DFT results

r²SCAN+rVV10 run on Ti2Ir2Co2ZnGa (space group P-4m2, #115), point defect Al_Zn, on 1 of 4 sublattice sites finished: density of states within about 0.4 eV of the Fermi level = 0.336 states/eV per atom, spin polarisation near the Fermi level = 57.60 %, net spin moment of the cell = 5.44 μB, largest spin moment on one atom = 1.173 μB
r²SCAN run on SrPd2InSi (space group P4/nmm, #129), point defect Ca_Sr, 12.5% Ca doping finished: density of states within about 0.4 eV of the Fermi level = 0.490 states/eV per atom
GGA-PBEsol run on YFe2Ge2 (space group I4/mmm, #139) finished: density of states within about 0.4 eV of the Fermi level = 0.945 states/eV per atom, spin polarisation near the Fermi level = -38.31 %, largest spin moment on one atom = 0.588 μB
LDA run on MoNi14Ga (space group P4/mmm), Pt substituting for Ni (site 1 of 5), 1 in 28 finished: density of states within about 0.4 eV of the Fermi level = 1.520 states/eV per atom, spin polarisation near the Fermi level = -19.36 %, net spin moment of the cell = 6.024 μB, largest spin moment on one atom = 0.529 μB
r²SCAN+SOC run on CrB-type YSi (space group Cmcm, #63), point defect Ca_Y, on 1 of 16 sublattice sites finished: density of states within about 0.4 eV of the Fermi level = 0.493 states/eV per atom
HSE03 run on Ti8Ta2Rh (space group P-1, #2), point defect Mn_Ti (next to 1 Rh, 1 Ta and 9 Ti), on 1 of 24 sublattice sites finished: density of states within about 0.4 eV of the Fermi level = 0.916 states/eV per atom
HSE06 run on Sr2Au3CuGa4 (space group C222, #21), point defect Sn_Ga (site 1 of 3), on 1 of 12 sublattice sites finished: density of states within about 0.4 eV of the Fermi level = 0.356 states/eV per atom
r²SCAN run on HfTiInN (space group P-3m1, #164), neutral point defect Hf_Ti, 32-atom supercell finished: density of states within about 0.4 eV of the Fermi level = 0.417 states/eV per atom
HSE06 run on Be12Nb (space group I4/mmm, #139), neutral point defect Nb_Be (12-fold site), 52-atom supercell finished: density of states within about 0.4 eV of the Fermi level = 0.156 states/eV per atom
r²SCAN+rVV10 run on FePdNi (space group I4mm, #107), neutral point defect Ni_Fe, 27-atom supercell finished: density of states within about 0.4 eV of the Fermi level = 0.684 states/eV per atom, spin polarisation near the Fermi level = -56.97 %, net spin moment of the cell = 35.14 μB, largest spin moment on one atom = 3.263 μB
vdW-DF2 run on La5As4Bi (space group R-3m, #166) finished: density of states within about 0.4 eV of the Fermi level = 0.203 states/eV per atom
r²SCAN+D3(BJ) run on La2Pt3InSi4 (space group P-4m2, #115), neutral point defect V_La, 30-atom supercell finished: density of states within about 0.4 eV of the Fermi level = 0.331 states/eV per atom